We ran DFT (PBE) on ordered PbS$_{0.5}$Se$_{0.5}$ [R$\bar{3}$m, no. 166] and found that its formation energy per atom is -0.55 eV/atom.